Computed values

GGA-PBEsol gives Pb2LaNbO6 (P4/mmm) a density of 7.751 g/cm^3, a mean distance to the closest neighbouring atom of 2.245 Å, a cell parameter a of 4.312 Å, a c lattice constant of 8.553 Å and a mean La-site bond distance (CN = 6) of 2.233 Å.